Formula & Space group & Case & Method & Remark & Result \\
\hline
reaction 4 CoSi(s) + Co(CH2CHCH2)(CO)3(g) → 5/2 Co2Si(s) + 3/2 SiO2(s) + 19/4 C(s) + 5/4 CH4(g) & - & - & RPBE//rev-vdW-DF2 & this method missed its lab check, putting depositions too far uphill & electronic energy of reaction -6.76 eV; free energy change of the reaction at 200 °C, 1 bar of each gas -6.10 eV; free energy change of the reaction at 300 °C, 1 bar of each gas -5.97 eV; free energy change of the reaction at 400 °C, 1 bar of each gas -5.83 eV \\
hydroxyl-covered monoclinic HfO$_{2}$(-111) with OH densities of 2.3 nm⁻² (terminal) and 2.3 nm⁻² (bridging) & - & surface Hf atom (bonded to 6 O, and to O of the adsorbate; 1.6 Å below the adsorbate-free surface's top heavy atom; one of 2 alike) beside the adsorbed product of the step O-H* + Si(nPr)(OMe)3 → O-Si(nPr)(OMe)2* + MeOH, surface coverage 0.76 nm⁻² & r2SCAN ΔSCF on r2SCAN+rVV10 geometries & its lab check passed, but had no case like this; its calibration, in a metal, may not carry over; the product may have lower forms; less sure for a transition metal in a compound & Hf 4f7/2 core-level binding energy (CLBE, from the surface's pre-adsorption vacuum level, aligned to one measured peak) 21.47 eV \\
an adlayer of atomic Ir on Ir(111) & - & 1.03 nm² cell & rev-vdW-DF2 & not checked against measurements; lies above a mixture of thinner and denser layers in rev-vdW-DF2 & mean energy of formation per adsorbate from Ir(s) at 3.9 per nm² 1.12 eV; mean energy of formation per adsorbate from Ir(s) at 5.8 per nm² 0.92 eV; mean energy of formation per adsorbate from Ir(s) at 7.8 per nm² 0.67 eV; mean energy of formation per adsorbate from Ir(s) at 9.7 per nm² 0.53 eV; mean energy of formation per adsorbate from Ir(s) at 11.6 per nm² 0.34 eV; mean energy of formation per adsorbate from Ir(s) at 13.6 per nm² 0.19 eV \\
loss of OH from GaCl(OH) to give GaCl in the gas phase & - & - & CCSD(T)//ωB97X-D3(BJ) & not checked against measurements & bond dissociation energy (BDE) at 0 K 2.06 eV \\
monoclinic (P21/c) HfO2 with In on 12.5% of the cation sites and compensating vacancies on 3.12% of the O sites & - & stress-free, one quasi-random Hf28In4O62 cell & LDA & not checked against measurements & total energy relative to the ferroelectric orthorhombic phase (Pca21) -40.5 meV per formula unit \\
amorphous SiO$_{2}$ surface with an OH density of 4.1 nm⁻² & - & reaction O-H* + HfCp2Cl2 → O-Hf(C5H5)Cl2* + CpH (HfCp2Cl2 = dichlorobis(cyclopentadienyl)hafnium) at a full inhibitor layer of acetic acid (bound by AcOH + OH* → C2H3O2* + H2O; 3.4 per nm²), less one molecule per cell,, 1.45 nm² supercell, gas pressure 10 Pa & transition-state theory on HSE06-D3(BJ)//r2SCAN+rVV10 & not checked against measurements; one patch of a glass that a learned potential made; the slab has a lower form; with estimated vibrations & log10 of net reaction events per site per second at 150 °C, disregarding competing reactions -13.1; log10 of net reaction events per site per second at 250 °C, disregarding competing reactions -11.2; log10 of net reaction events per site per second at 350 °C, disregarding competing reactions -9.9 \\
one V atom on free-standing pristine monolayer 1H-TaS2 & - & - & RPBE on rev-vdW-DF2 geometries & not checked against measurements & out-of-plane migration barrier through the layer from the landing site 2.98 eV \\
3C-SiC & F-43m & gallium dopant on a silicon site (GaSi), defect charge of -1 & r2SCAN & - & diagonal element of the isotropic on-site force-constant matrix of Ga 18.8 eV/Å² \\
a 5-atom Al cluster on bare Ge(100), with buckled dimers (p(2×2)) & - & lowest form found, unreacted with the surface & PBEsol & the same calculation in r2SCAN+rVV10 missed its lab check; a much lower form may have been missed; rests on an intact structure that is metastable against reacting with the surface; the flat form isn't level & average adatom–adatom binding energy per atom of the cluster, isolated-adatom reference (positive = attractive) 0.57 eV; formation energy per metal atom (reference: bulk metal) 0.24 eV; per-atom atomisation energy of the adsorbed cluster into gas-phase atoms, leaving the clean slab 3.57 eV; energy required to break up into separate 3- and 2-atom clusters on the surface 0.02 eV \\
gas-phase electron-impact dissociative ionization Mo(OAc)$_{3}$ + e⁻ → OAc⁺ (rearranged) + Mo(OAc)$_{2}$ + 2e⁻ & - & - & B2GP-PLYP-D3(BJ)//ωB97X-D3(BJ) & not checked against measurements & E$_{th}$ (thermochemical, 0 K) 11.79 eV \\
TiSi$_{2}$ & Fddd & freestanding nanowire (growth direction [010], diameter 0.57 nm), axes chosen so that a < b < c, 15-atom Ti$_{5}$Si$_{10}$ repeat unit & PBEsol on rescaled r2SCAN geometries & partly reconstructed from the ideal cut & broadened density of states at the Fermi level (E$_{F}$ in the band gap) 0.0231 states/(eV atom) \\
reaction Ru(dmbd)* + O* → Ru(CH3C(CH)C(CH2)CH3)* + OH* on Ru(10-11) & - & dmbd: 2,3-dimethylbutadiene & harmonic transition-state theory on optB88-vdW//rev-vdW-DF2 & the same calculation in rev-vdW-DF2 missed its lab check on barriers & log10 of the forward rate constant in site⁻¹ s⁻¹ at 200 °C and unit coverages -2.5; log10 of the forward rate constant in site⁻¹ s⁻¹ at 300 °C and unit coverages 0.3; log10 of the forward rate constant in site⁻¹ s⁻¹ at 400 °C and unit coverages 2.3; log₁₀(k_−1/s⁻¹), reverse step, per site with θ = 1 for each reacting adsorbate, T = 300 °C 2.8 \\
the reaction HCl* → Cl* + H* on Mo(110) precovered with 5.3 Cl per nm² & - & 1.12 nm² cell & rev-vdW-DF2 & this method missed its lab check on clean surfaces' barriers; an adsorbed state may be short-lived; the saddle is mainly another motion than the bond's breaking & transition-state energy relative to the adsorbed reactant 0.19 eV \\
amorphous Al$_{2}$O$_{3}$ surface with an OH density of 7.2 nm⁻² & - & inhibitor layer of tris(dimethylamino)(methyl)silane (bound by SiMe(NMe2)3 + H* → SiC5H15N2* + C2H7N), 1.11 nm² supercell & HSE06-D3(BJ)//r2SCAN+rVV10 & r2SCAN+rVV10 missed its lab check on layers' densities and losses; one patch of a glass that a learned potential made; the full layer is bonded otherwise than a lone molecule; the slab has a lower form & incremental reaction energy per molecule from 0.9 to 1.8 molecules per nm² -1.48 eV; incremental reaction energy per molecule from 1.8 to 2.7 molecules per nm² -0.33 eV \\
polar orthorhombic (Pca2_1) ZrO$_{2}$, Sn on 3.12% of cation sites, uncompensated O vacancies on 3.12% of O sites & - & unstressed, disorder represented by a single Zr$_{31}$SnO$_{62}$ quasirandom cell & HSE06 on r2SCAN+rVV10 geometries & not checked against measurements & calculated E$_{g}$ (counting any defect levels) 2.3 eV \\
bare Co(0001) & - & reaction MoCl5 → MoCl4* + Cl* at a full inhibitor layer of acetylacetone (enol) (bound by Hacac → C5H7O2* + ½ H2; 2.7 per nm²), 1.47 nm² cell, gas at 10 Pa & transition-state theory on r2SCAN+rVV10 & not checked against measurements; a product has no bond to the surface, and might desorb; each molecule is taken to wait as the bound ion; from a constrained structure, not a true saddle; the top may be a constrained point on the way into the layer; with estimated vibrations & log k$_{b}$ (base 10, backward reaction, s⁻¹) at 400 °C 10.3 \\